* Ta2Ru3Al (P4/mmm, tetragonal): PET-MAD-S 1.6 (machine-learned potential) volume 15.0 Å³/atom
* ScYAsSb (R3m, rhombohedral): PET-OMat-S (machine-learned potential) volume 25.1 Å³/atom
* Zr4CN (F222, orthorhombic): DFT-r2SCAN volume 16.9 Å³/atom
* Pb4SeTe2S (Cmmm): GFN1-xTB (tight binding) volume 27.7 Å³/atom
* H4NI phase III: BEEF-vdW volume 15.3 Å³/atom
* AuAsO4 (I-4, tetragonal): rSCAN volume 13.5 Å³/atom
* ZrNiAl-type ScRuSi: DFT-PBEsol volume 15.1 Å³/atom
* Ag2ZnSiS2Te2 (Fmm2, orthorhombic): DFT-HSE06 volume 25.4 Å³/atom
* CSi3 (P-4m2, tetragonal): DFT-PBEsol volume 14.6 Å³/atom
* InHf2Zr3N4 (C2/m, monoclinic): DFT-PBEsol volume 14.3 Å³/atom
* TiSnSe4 (P2/c): HSE06+D3 volume 24.8 Å³/atom
* BaO (F-43m): BEEF-vdW volume 26.9 Å³/atom